Simulation summary

[DFT-r2SCAN] tetragonal La₂Pt₃Ge₄Si (P4̄m2): interband ε2 (3 eV) = 15, interband ε2 (5 eV) = 8.0
[DFT-r2SCAN] hexagonal V₂RhC (P6₃/mmc): interband ε2 (0.5 eV) = 87, interband ε2 (0.75 eV) = 66, interband ε2 (1 eV) = 62, interband ε2 (1.25 eV) = 46, interband ε2 (1.5 eV) = 39, interband ε2 (2 eV) = 37
[DFT-r2SCAN] orthorhombic Zr₆O₂N (Pnnm): interband ε2 (3 eV) = 13, interband ε2 (5 eV) = 8.5
[DFT-r2SCAN] tetragonal TaRh₅Al₄ (P4/mmm): interband ε2 (0.5 eV) = 35, interband ε2 (0.75 eV) = 22, interband ε2 (1 eV) = 25, interband ε2 (1.25 eV) = 29, interband ε2 (1.5 eV) = 29, interband ε2 (2 eV) = 16
[DFT-r2SCAN] cubic Zr₄Pd₇Ga₆ (Im3̄m): interband ε2 (3 eV) = 13, interband ε2 (5 eV) = 10
[DFT-r2SCAN] tetragonal V₂CuSb₃ (P4̄m2): interband ε2 (0.5 eV) = 22, interband ε2 (0.75 eV) = 20, interband ε2 (1 eV) = 20, interband ε2 (1.25 eV) = 21, interband ε2 (1.5 eV) = 19, interband ε2 (2 eV) = 21
[r2SCAN+rVV10] orthorhombic CsHgTe₂ (Cccm): interband ε2 (3 eV) = 6.0, interband ε2 (5 eV) = 5.1
[DFT-r2SCAN] orthorhombic Sc₂Ir₃Si₄ (Cmce): interband ε2 (0.5 eV) = 43, interband ε2 (0.75 eV) = 37, interband ε2 (1 eV) = 33, interband ε2 (1.25 eV) = 27, interband ε2 (1.5 eV) = 21, interband ε2 (2 eV) = 14
[DFT-r2SCAN] Mg2Ir2In (Immm): interband ε2 (3 eV) = 8.9, interband ε2 (5 eV) = 9.9
[DFT-r2SCAN] hexagonal TaVB₄ (P6/mmm): interband ε2 (3 eV) = 9.4, interband ε2 (5 eV) = 9.1
[DFT-r2SCAN] orthorhombic SrNiSi (Pnma): interband ε2 (0.5 eV) = 43, interband ε2 (0.75 eV) = 54, interband ε2 (1 eV) = 30, interband ε2 (1.25 eV) = 20, interband ε2 (1.5 eV) = 13, interband ε2 (2 eV) = 11
[DFT-r2SCAN] hexagonal CaRh₂Zn₃ (P6/mmm): interband ε2 (0.5 eV) = 83, interband ε2 (0.75 eV) = 45, interband ε2 (1 eV) = 26, interband ε2 (1.25 eV) = 27, interband ε2 (1.5 eV) = 21, interband ε2 (2 eV) = 11
[DFT-r2SCAN] tetragonal Ir₂CuGa₂ (P4/mbm): interband ε2 (0.5 eV) = 50, interband ε2 (0.75 eV) = 47, interband ε2 (1 eV) = 30, interband ε2 (1.25 eV) = 26, interband ε2 (1.5 eV) = 25, interband ε2 (2 eV) = 19
[DFT-r2SCAN] orthorhombic Ti₄RhPd (Cmmm): interband ε2 (3 eV) = 12, interband ε2 (5 eV) = 9.0
[DFT-r2SCAN] orthorhombic YScCu₃ (Cmcm): interband ε2 (3 eV) = 9.2, interband ε2 (5 eV) = 5.1
[DFT-r2SCAN] Y2Au4ZnSi3 (P-4m2): interband ε2 (3 eV) = 13, interband ε2 (5 eV) = 7.5
[DFT-r2SCAN] LaPd5As2 (Immm): interband ε2 (3 eV) = 10, interband ε2 (5 eV) = 6.1
[DFT-r2SCAN] tetragonal HfNi₆Ga (P4/mmm): interband ε2 (0.5 eV) = 22, interband ε2 (0.75 eV) = 35, interband ε2 (1 eV) = 43, interband ε2 (1.25 eV) = 47, interband ε2 (1.5 eV) = 45, interband ε2 (2 eV) = 33
[DFT-r2SCAN] monoclinic Pd₈InSi₂ (C2/m): interband ε2 (0.5 eV) = 93, interband ε2 (0.75 eV) = 50, interband ε2 (1 eV) = 37, interband ε2 (1.25 eV) = 23, interband ε2 (1.5 eV) = 20, interband ε2 (2 eV) = 14
[DFT-r2SCAN] tetragonal ScRh₂Si₂ (I4/mmm): interband ε2 (0.5 eV) = 43, interband ε2 (0.75 eV) = 35, interband ε2 (1 eV) = 32, interband ε2 (1.25 eV) = 25, interband ε2 (1.5 eV) = 22, interband ε2 (2 eV) = 19
[DFT-r2SCAN] FePt2Cu (Pmmm): interband ε2 (3 eV) = 16, interband ε2 (5 eV) = 5.9
[DFT-r2SCAN] tetragonal Ho₅Au₂Bi (I4/mcm): interband ε2 (3 eV) = 8.8, interband ε2 (5 eV) = 7.3
[DFT-r2SCAN] Ti5MoIr4 (P4/mmm): interband ε2 (3 eV) = 21, interband ε2 (5 eV) = 16
[DFT-r2SCAN] hexagonal ZrPtGa (P6̄2m): interband ε2 (0.5 eV) = 4.1, interband ε2 (0.75 eV) = 10, interband ε2 (1 eV) = 22, interband ε2 (1.25 eV) = 25, interband ε2 (1.5 eV) = 21, interband ε2 (2 eV) = 26